First-principles data

compound & functional & remark & log10 of the forward rate constant in s⁻¹ at 200 °C & log10 of the forward rate constant in s⁻¹ at 300 °C & log10 of the forward rate constant in s⁻¹ at 400 °C & log₁₀(k_−1/s⁻¹), reverse step, per site with θ = 1 for each reacting adsorbate, T = 300 °C \\
\hline
NH2CH2CH2NH* → NH2CH2CH2N* + H* on Al/Ni-terminated NiAl(110) & harmonic transition-state theory on optB88-vdW//rev-vdW-DF2 & the same calculation in rev-vdW-DF2 missed its lab check on barriers & 4.4 & 6.0 & 7.1 & 3.1 \\